Calculated properties

[r²SCAN+D3(BJ)] Au3TeSe3Br (R3m), on the lattice of Ag3TeSe3Br (remark: doubtful: the cell's symmetry or starting geometry may have kept it from a lower structure): calculated Eg = 0.00 eV
[DFT (r2SCAN)] HfZrSi2C4 (P3m1), +3% biaxial strain in the (0001) plane: calculated Eg = 1.33 eV